DFT results

According to r2SCAN+SOC, neutral Ir_i in intermetallic CaTi2Ir2 (I4/mmm) (25-atom supercell, referenced to the pure elements) (remark: doubtful: it includes the strain energy of another functional's geometry) has a formation enthalpy of 0.9 eV.
At the r2SCAN+SOC level, intermetallic Au3Sn2Bi (P21/m) shows a density of states N(E) averaged over approximately E_F ± 0.4 eV of 0.406 states/eV per atom.
At the DFT (LDA) level, the (0001) surface of intermetallic Rh2In3 (P-3m1) (16.4-Å-thick slab) shows a work function of 4.6 eV.
According to rVV10, a sheet of ErSCl (Pmmn) (2 layers) has a net magnetic moment μ of 1.0 Bohr magnetons per atom.
According to HSE03, neutral C_i in pentatitanium trisilicide (I4/mcm) (supercell of 32 atoms) has a density of states N(E) averaged over approximately E_F ± 0.4 eV of 0.749 states/eV per atom.
At the DFT-r2SCAN level, the ytterbium aluminum silicide YbAl2Si2 (P-3m1) shows an atomic volume of 20 Å^3/atom.
According to DFT-PBEsol, the scandium cobalt tin germanide ScCo4Sn2Ge4 (I-42m) (remark: without LO-TO splitting) has a top zone-centre optical mode of 330 1/cm.
According to WC, intermetallic SrCuGa2Al (I-4m2) has a density of states N(E) averaged over approximately E_F ± 0.2 eV of 0.353 states/eV per atom.
At the WC level, Ti2Ir5Rh (I4/mmm) shows a density of states N(E) averaged over approximately E_F ± 0.4 eV of 0.774 states/eV per atom.
According to HISS, the (110) surface of Pb2CdSeTe2 (C2/m) (12.5 Å film) has a calculated bandgap energy of 1.7 eV.
At the DFT-r2SCAN level, the (010) surface of intermetallic Ba4Sr2Ca3 (C2/m) (7.0-Å-thick slab) shows a work function of 2.5 eV.
According to DFT-PBEsol, neutral V_In (site 3 of 4) in scandium indium aluminum nitride ScIn4AlN6 (C2) (supercell of 36 atoms) has a total spin magnetic moment of the cell of 3 μB and a largest local magnetic moment (spin contribution) of 0.560 μB.